DFT results

## hydrogenated amorphous silicon carbonitride (SiCN:H) with 21% H (modelled as Si46N32C26H28), one CO molecule, at one cell's bottleneck, centred 1.66 Å from the nearest atom of the undisturbed glass, closest contact C to H 1.96 Å, at the transition state
r²SCAN+rVV10 results
remark: the glass is a bond-switching model; for the intact gas, which may also react with the glass; the gas reacts beyond the saddle
harmonic wavenumber ν̃ of the highest-frequency guest mode in a rigid glass matrix: 2110 cm-1
2nd highest harmonic vibrational wavenumber of the guest in the rigid glass: 350 cm-1
3rd highest harmonic frequency of the guest (host atoms fixed): 290 cm-1
harmonic vibrational frequency of the guest's 4th highest mode with the glass atoms frozen: 240 cm-1
harmonic vibrational frequency of the guest's 5th highest mode with the glass atoms frozen: 230 cm-1

## porous organosilicate glass (SiCOH) with a CH3:Si ratio of 2:3 (Si$_{27}$C$_{18}$O$_{45}$H$_{54}$ model), one Ar atom, at one cell's bottleneck, centred 2.94 Å from the nearest atom of the undisturbed glass, closest contact Ar to H 2.98 Å, at the transition state
r²SCAN+rVV10 results
remark: the glass is a bond-switching model
harmonic wavenumber ν̃ of the highest-frequency guest mode in a rigid glass matrix: 30 cm-1

## hydrogenated amorphous carbon (a-C:H) with 36% H (modelled as C96H54), one CH4 molecule, at one cell's lowest site, centred 2.79 Å from the nearest atom of the undisturbed glass, closest contact H to H 2.20 Å, at rest
r²SCAN+rVV10 results
remark: the glass is a bond-switching model
harmonic vibrational frequency of the guest's 7th highest mode with the glass atoms frozen: 1310 cm-1
harmonic vibrational frequency of the guest's 8th highest mode with the glass atoms frozen: 1310 cm-1
harmonic vibrational frequency of the guest's 9th highest mode with the glass atoms frozen: 1300 cm-1
harmonic vibrational frequency of the guest's 10th highest mode with the glass atoms frozen: 240 cm-1
harmonic vibrational frequency of the guest's 11th highest mode with the glass atoms frozen: 210 cm-1
harmonic vibrational frequency of the guest's 12th highest mode with the glass atoms frozen: 130 cm-1

## low-density non-crystalline SiO$_{2}$, one He atom, at one cell's lowest site, centred 3.09 Å from the nearest atom of the undisturbed glass, closest contact He to O 3.10 Å, at rest
r²SCAN+rVV10 results
remark: the glass is a bond-switching model
harmonic wavenumber ν̃ of the highest-frequency guest mode in a rigid glass matrix: 90 cm-1
2nd highest harmonic vibrational wavenumber of the guest in the rigid glass: 70 cm-1

## carbon-doped oxide (SiCOH) with one CH3 per Si (amorphous Si$_{22}$C$_{22}$O$_{33}$H$_{66}$ model), one CH4 molecule, at one cell's lowest site, centred 2.07 Å from the nearest atom of the undisturbed glass, closest contact H to H 2.50 Å, at rest
r²SCAN+rVV10 results
remark: the glass is a bond-switching model
harmonic vibrational frequency of the guest's 7th highest mode with the glass atoms frozen: 1320 cm-1
harmonic vibrational frequency of the guest's 8th highest mode with the glass atoms frozen: 1310 cm-1
harmonic vibrational frequency of the guest's 9th highest mode with the glass atoms frozen: 1300 cm-1
harmonic vibrational frequency of the guest's 10th highest mode with the glass atoms frozen: 200 cm-1
harmonic vibrational frequency of the guest's 11th highest mode with the glass atoms frozen: 170 cm-1
harmonic vibrational frequency of the guest's 12th highest mode with the glass atoms frozen: 120 cm-1

## sp²-bonded a-BN, one Ar atom, at one cell's lowest site, centred 3.17 Å from the nearest atom of the undisturbed glass, closest contact Ar to B 3.17 Å, at rest
r²SCAN+rVV10 results
remark: the glass is a bond-switching model
harmonic wavenumber ν̃ of the highest-frequency guest mode in a rigid glass matrix: 80 cm-1
2nd highest harmonic vibrational wavenumber of the guest in the rigid glass: 50 cm-1
3rd highest harmonic frequency of the guest (host atoms fixed): 40 cm-1

## phosphosilicate glass with one P to eight Si (modelled as Si32P4O74), one Kr atom, at one cell's bottleneck, in a ring of 9 Si, 1 P and 10 O atoms, centred 2.29 Å from the nearest atom of the undisturbed glass, closest contact Kr to O 2.78 Å, at the transition state
r²SCAN+rVV10 results
remark: the glass is a bond-switching model
harmonic wavenumber ν̃ of the highest-frequency guest mode in a rigid glass matrix: 180 cm-1
2nd highest harmonic vibrational wavenumber of the guest in the rigid glass: 110 cm-1

## a-SiOC (9 at.% C, H-free, Si$_{42}$C$_{10}$O$_{64}$ supercell), one triplet O2 molecule, at one cell's lowest site, centred 3.08 Å from the nearest atom of the undisturbed glass, closest contact O to O 3.04 Å, at rest
r²SCAN+rVV10 results
remark: the glass is a bond-switching model; the search can miss sites where the gas takes an electron or reacts
harmonic wavenumber ν̃ of the highest-frequency guest mode in a rigid glass matrix: 1640 cm-1
2nd highest harmonic vibrational wavenumber of the guest in the rigid glass: 110 cm-1
3rd highest harmonic frequency of the guest (host atoms fixed): 90 cm-1
harmonic vibrational frequency of the guest's 4th highest mode with the glass atoms frozen: 70 cm-1
harmonic vibrational frequency of the guest's 5th highest mode with the glass atoms frozen: 40 cm-1

## organosilicate glass (SiCOH) with one methyl group to three Si (modelled as Si30C10O55H30), one H2O molecule, at one cell's lowest site, centred 2.47 Å from the nearest atom of the undisturbed glass, closest contact H to O 1.90 Å, at rest
r²SCAN+rVV10 results
remark: the glass is a bond-switching model
harmonic vibrational frequency of the guest's 7th highest mode with the glass atoms frozen: 170 cm-1
harmonic vibrational frequency of the guest's 8th highest mode with the glass atoms frozen: 140 cm-1
harmonic vibrational frequency of the guest's 9th highest mode with the glass atoms frozen: 90 cm-1

## amorphous hydrogenated silicon nitride (SiN:H) with 20 atomic percent hydrogen (simulation cell Si$_{44}$N$_{62}$H$_{26}$), one He atom, at one cell's bottleneck, in a ring of 6 Si and 6 N atoms, centred 1.3 Å from the nearest atom of the undisturbed glass, closest contact He to H 1.67 Å, at the transition state
r²SCAN+rVV10 results
remark: the glass is a bond-switching model
harmonic wavenumber ν̃ of the highest-frequency guest mode in a rigid glass matrix: 750 cm-1
2nd highest harmonic vibrational wavenumber of the guest in the rigid glass: 450 cm-1

## amorphous SiO_x network with stoichiometry x = 1.5 (represented by Si$_{44}$O$_{66}$), one H2O molecule, at one cell's lowest site, centred 2.79 Å from the nearest atom of the undisturbed glass, closest contact H to O 2.07 Å, at rest
r²SCAN+rVV10 results
remark: the glass is a bond-switching model
harmonic vibrational frequency of the guest's 7th highest mode with the glass atoms frozen: 170 cm-1
harmonic vibrational frequency of the guest's 8th highest mode with the glass atoms frozen: 100 cm-1
harmonic vibrational frequency of the guest's 9th highest mode with the glass atoms frozen: 70 cm-1

## borophosphosilicate glass with three B and two P to 14 Si (modelled as Si28B6P4O75), one Cl2 molecule, at one cell's lowest site, centred 3 Å from the nearest atom of the undisturbed glass, closest contact Cl to O 2.94 Å, at rest
r²SCAN+rVV10 results
remark: the glass is a bond-switching model
harmonic wavenumber ν̃ of the highest-frequency guest mode in a rigid glass matrix: 540 cm-1
2nd highest harmonic vibrational wavenumber of the guest in the rigid glass: 120 cm-1
3rd highest harmonic frequency of the guest (host atoms fixed): 100 cm-1
harmonic vibrational frequency of the guest's 4th highest mode with the glass atoms frozen: 80 cm-1
harmonic vibrational frequency of the guest's 5th highest mode with the glass atoms frozen: 60 cm-1
harmonic vibrational frequency of the guest's 6th highest mode with the glass atoms frozen: 40 cm-1

## SiO$_{2}$ (amorphous, Si:OH = 6:1, model formula Si$_{36}$O$_{75}$H$_{6}$), one Kr atom, at one cell's lowest site, centred 3 Å from the nearest atom of the undisturbed glass, closest contact Kr to O 3.15 Å, at rest
r²SCAN+rVV10 results
remark: the glass is a bond-switching model
harmonic wavenumber ν̃ of the highest-frequency guest mode in a rigid glass matrix: 90 cm-1
2nd highest harmonic vibrational wavenumber of the guest in the rigid glass: 50 cm-1
3rd highest harmonic frequency of the guest (host atoms fixed): 50 cm-1

## fluorosilicate glass (SiOF) with 7% F (modelled as Si36F8O68), one N2 molecule, at one cell's bottleneck, in a ring of 11 Si and 11 O atoms, centred 2.09 Å from the nearest atom of the undisturbed glass, closest contact N to O 2.66 Å, at the transition state
r²SCAN+rVV10 results
remark: the glass is a bond-switching model
harmonic wavenumber ν̃ of the highest-frequency guest mode in a rigid glass matrix: 2490 cm-1
2nd highest harmonic vibrational wavenumber of the guest in the rigid glass: 250 cm-1
3rd highest harmonic frequency of the guest (host atoms fixed): 220 cm-1
harmonic vibrational frequency of the guest's 4th highest mode with the glass atoms frozen: 140 cm-1
harmonic vibrational frequency of the guest's 5th highest mode with the glass atoms frozen: 100 cm-1

## a-SiBCN containing 8 at.% H (Si$_{28}$B$_{24}$N$_{54}$C$_{8}$H$_{10}$ cell), one Ne atom, at one cell's lowest site, centred 2.47 Å from the nearest atom of the undisturbed glass, closest contact Ne to H 2.49 Å, at rest
r²SCAN+rVV10 results
remark: the glass is a bond-switching model
harmonic wavenumber ν̃ of the highest-frequency guest mode in a rigid glass matrix: 60 cm-1
2nd highest harmonic vibrational wavenumber of the guest in the rigid glass: 50 cm-1
3rd highest harmonic frequency of the guest (host atoms fixed): 30 cm-1

## amorphous SiC:H with a hydrogen content of 42 at.% (simulation cell Si$_{40}$C$_{44}$H$_{60}$), one Ne atom, at one cell's bottleneck, centred 1.71 Å from the nearest atom of the undisturbed glass, closest contact Ne to H 1.93 Å, at the transition state
r²SCAN+rVV10 results
remark: the glass is a bond-switching model
harmonic wavenumber ν̃ of the highest-frequency guest mode in a rigid glass matrix: 260 cm-1
2nd highest harmonic vibrational wavenumber of the guest in the rigid glass: 200 cm-1

## HfO$_{2}$ in non-crystalline form, one Ar atom, at one cell's bottleneck, in a ring of 4 Hf and 4 O atoms, centred 2.03 Å from the nearest atom of the undisturbed glass, closest contact Ar to O 2.41 Å, at the transition state
r²SCAN+rVV10 results
remark: a learned potential made the glass; bonds of the glass change; a lower path may be missing
harmonic wavenumber ν̃ of the highest-frequency guest mode in a rigid glass matrix: 350 cm-1
2nd highest harmonic vibrational wavenumber of the guest in the rigid glass: 330 cm-1

## hydrogenated amorphous silicon carbonitride (SiCN:H) with 39% H (modelled as Si36N22C28H54), one H2O molecule, at one cell's lowest site, centred 2.09 Å from the nearest atom of the undisturbed glass, closest contact H to N 1.90 Å, at rest
r²SCAN+rVV10 results
remark: the glass is a bond-switching model; for the intact gas, which may also react with the glass
harmonic vibrational frequency of the guest's 7th highest mode with the glass atoms frozen: 210 cm-1
harmonic vibrational frequency of the guest's 8th highest mode with the glass atoms frozen: 170 cm-1
harmonic vibrational frequency of the guest's 9th highest mode with the glass atoms frozen: 100 cm-1

## hydrogenated amorphous silicon, with 10% H (modelled as H12Si108), one NH3 molecule, at one cell's bottleneck, centred 1.72 Å from the nearest atom of the undisturbed glass, closest contact H to H 1.70 Å, at the transition state
r²SCAN+rVV10 results
remark: a learned potential made the glass; for the intact gas, which may also react with the glass; what the saddle joins is unconfirmed; a lower path may be missing; the top is approximate, as no saddle converged
harmonic vibrational frequency of the guest's 7th highest mode with the glass atoms frozen: 480 cm-1
harmonic vibrational frequency of the guest's 8th highest mode with the glass atoms frozen: 370 cm-1
harmonic vibrational frequency of the guest's 9th highest mode with the glass atoms frozen: 330 cm-1
harmonic vibrational frequency of the guest's 10th highest mode with the glass atoms frozen: 240 cm-1
harmonic vibrational frequency of the guest's 11th highest mode with the glass atoms frozen: 190 cm-1

## a-SiOCN containing 11 at.% H (Si$_{40}$O$_{40}$N$_{18}$C$_{10}$H$_{14}$ cell), one H2O molecule, at one cell's bottleneck, centred 3.09 Å from the nearest atom of the undisturbed glass, closest contact H to O 2.18 Å, at the transition state
r²SCAN+rVV10 results
remark: the glass is a bond-switching model; for the intact gas, which may also react with the glass; the top is approximate, as no saddle converged
harmonic vibrational frequency of the guest's 7th highest mode with the glass atoms frozen: 100 cm-1

## Al$_{2}$O$_{3}$ in non-crystalline form, one Ar atom, at one cell's bottleneck, in a ring of 5 Al and 5 O atoms, centred 1.9 Å from the nearest atom of the undisturbed glass, closest contact Ar to Al 2.46 Å, at the transition state
r²SCAN+rVV10 results
remark: a learned potential made the glass; bonds of the glass change
harmonic wavenumber ν̃ of the highest-frequency guest mode in a rigid glass matrix: 310 cm-1
2nd highest harmonic vibrational wavenumber of the guest in the rigid glass: 260 cm-1

## amorphous ZrO2, one H2 molecule, at one cell's lowest site, centred 2.15 Å from the nearest atom of the undisturbed glass, closest contact H to O 1.98 Å, at rest
r²SCAN+rVV10 results
remark: a learned potential made the glass; for the intact gas, which may also react with the glass
harmonic wavenumber ν̃ of the highest-frequency guest mode in a rigid glass matrix: 4230 cm-1
2nd highest harmonic vibrational wavenumber of the guest in the rigid glass: 780 cm-1
3rd highest harmonic frequency of the guest (host atoms fixed): 760 cm-1
harmonic vibrational frequency of the guest's 4th highest mode with the glass atoms frozen: 480 cm-1
harmonic vibrational frequency of the guest's 5th highest mode with the glass atoms frozen: 440 cm-1
harmonic vibrational frequency of the guest's 6th highest mode with the glass atoms frozen: 350 cm-1

## amorphous Si4O5N2, one triplet O2 molecule, at one cell's bottleneck, in a ring of 6 Si, 3 N and 3 O atoms, centred 1.85 Å from the nearest atom of the undisturbed glass, closest contact O to O 2.47 Å, at the transition state
r²SCAN+rVV10 results
remark: a learned potential made the glass; the search can miss sites where the gas takes an electron or reacts
harmonic wavenumber ν̃ of the highest-frequency guest mode in a rigid glass matrix: 1600 cm-1
2nd highest harmonic vibrational wavenumber of the guest in the rigid glass: 290 cm-1
3rd highest harmonic frequency of the guest (host atoms fixed): 250 cm-1
harmonic vibrational frequency of the guest's 4th highest mode with the glass atoms frozen: 200 cm-1
harmonic vibrational frequency of the guest's 5th highest mode with the glass atoms frozen: 190 cm-1